DFT results

We ran PET-MAD-S 1.6+D3(BJ) (machine-learned potential) on Ga8P4As3Sb [P3m1] and found that its arithmetic mean of the Voigt and Reuss shear moduli is 42.81 GPa, its Young's modulus (Voigt–Reuss–Hill average) is 106.9 GPa, its elastic stiffness coefficient c11 is 131.2 GPa, its elastic stiffness coefficient c12 is 46.80 GPa, its elastic stiffness coefficient c13 is 30.36 GPa and its elastic stiffness coefficient c33 is 161.3 GPa.

We ran DFT (r2SCAN) on Sn₃Sb₂Se₆ [P-31m] and found that its mean atomic volume is 29 Å^3/atom.

We ran DFT (r2SCAN) on GaIn₄As₅ [Imm2] and found that its highest phonon frequency at q = 0 for the cell used in the calculation is 244.7 1/cm.

We ran GFN1-xTB (tight binding) on SiGe [Fmmm] (at 2 GPa) and found that its minimum optical phonon frequency ω_min at the Γ point (imaginary modes negative) is 79.10 1/cm.

When Cd₂SSe [R3m] (+3% biaxial strain in the (0001) plane) is calculated with DFT (r2SCAN), the (0001) out-of-plane strain is -2.630 %.

We ran TASK on VWSe₂Te₂ [P-6m2] and found that its maximum local spin moment is 1.399 μB.

We ran SG4 on Sn₄GeSi₃ [Cm] and found that its formation enthalpy is 0.1 eV/atom.

When SnVAsO6 [P312] is calculated with hybrid DFT (HSE06) (remark: not the ground state), the minimum optical phonon frequency ω_min at the Γ point (imaginary modes negative) is 187.7 1/cm.

When InGa₃AsBi₃ [Amm2] (+1% biaxial strain in the (001) plane) is calculated with DFT-LDA, the mean atomic volume is 30 Å^3/atom.

We ran hybrid DFT (HSE06) on CsRb₂Au₃Br₆ [C2/m] and found that its calculated energy band gap is 4.5 eV.

In experiments on HgSe (F-43m), the band gap is 0.0 eV (zero-gap material). When cinnabar-type mercury selenide is calculated with DFT (PBEsol), the calculated energy band gap is 0.6 eV.

When CoIr3Sb4Se4 [R3] is calculated with hybrid DFT (HSE06), the calculated smallest direct gap is 1.902 eV.